| Formula | Case | Functional | Remark | Result |
|---|---|---|---|---|
| bare TiN(100) | reaction [C5H7N2]* + Ru(tmm)(CO)3 → [C5H7N2]Ru(tmm)(CO)2* + CO (Ru(tmm)(CO)3 = tricarbonyl(trimethylenemethane)ruthenium) at a full inhibitor layer of 1,3-dimethylimidazol-2-ylidene (bound by IMe → C5H7N2* + ½ H2; 3.4 per nm²), less one molecule per cell,, 1.78 nm² cell | rev-vdW-DF2//r²SCAN+rVV10 | not checked against measurements; from a constrained structure, not a true saddle | transition-state energy (relative to the separated reactants) 3.17 eV; activation barrier (from the adsorbed state) 3.71 eV |
| bare Ru(0001) surface | reaction Ru(tmm)(CO)3 → Ru(tmm)(CO)2* + CO* (Ru(tmm)(CO)3 = tricarbonyl(trimethylenemethane)ruthenium) at a full inhibitor layer of butylsilane (bound by SiH3(nBu) → SiC4H10* + H2; 6.3 per nm²), 1.57 nm² cell, gas at 10 Pa | transition-state theory on optB88-vdW//r²SCAN+rVV10 | not checked against measurements; from a constrained structure, not a true saddle; other bonds change too; the final products' energy is unknown; the inhibitors move aside, over an unknown barrier; the reference layer relaxed to a lower form; with estimated vibrations | log10 of the net rate per site in s⁻¹, ignoring competing reactions (150 °C) -87.2; log10 of the net rate per site in s⁻¹, ignoring competing reactions (250 °C) -70.8; log10 of the net rate per site in s⁻¹, ignoring competing reactions (350 °C) -59.6 |
| bare W(110) surface | reaction [Cl]* + Hf(NMe2)4 → NMe2* + [Cl]Hf(NMe2)3 (Hf(NMe2)4 = tetrakis(dimethylamido)hafnium) at a full inhibitor layer of dichlorodimethylsilane (bound by SiMe2Cl2 → SiC2H6* + 2 Cl*; 2.0 per nm²), 1.48 nm² cell, gas at 10 Pa | transition-state theory on optB88-vdW//r²SCAN+rVV10 | not checked against measurements; from a constrained structure, not a true saddle; with estimated vibrations | log10 of the net rate per site in s⁻¹, ignoring competing reactions (150 °C) -5.8; log10 of the net rate per site in s⁻¹, ignoring competing reactions (250 °C) -6.0; log10 of the net rate per site in s⁻¹, ignoring competing reactions (350 °C) -6.1 |
| amorphous SiO2 with 4.1 OH per nm² | reaction AlH3(NMe3) → AlH3* + NMe3 (AlH3(NMe3) = trihydrido(trimethylamine)aluminium), 1.45 nm² cell | optB88-vdW//r²SCAN+rVV10 | not checked against measurements; one patch of a glass that a learned potential made; the slab has a lower form | reaction energy (from the separated reactants to the adsorbed products) -0.56 eV; reaction energy (from the separated reactants to the separated products) 0.18 eV; desorption energy of the gaseous product 0.74 eV |